Simulation summary

orthorhombic perovskite ScAlO3 by r2SCAN → electron self-trapping energy 0.57 eV, depth of the self-trapped electron's level 1.45 eV, depth of the level of an electron self-trapped on Sc 1.45 eV
SnSi2O6 (C2) by r2SCAN → electron self-trapping energy 0.35 eV, depth of the self-trapped electron's level 1.70 eV, self-trapping energy of an electron on a metal or metalloid 0.35 eV
rhombohedral Ca3TeO6 (R-3) by r2SCAN → electron self-trapping energy 0.72 eV, depth of the self-trapped electron's level 2.21 eV, self-trapping energy of an electron on a metal or metalloid 0.72 eV
rhombohedral BaHf(BO3)2 (R-3c) by r2SCAN → electron self-trapping energy 0.83 eV, depth of the self-trapped electron's level 3.30 eV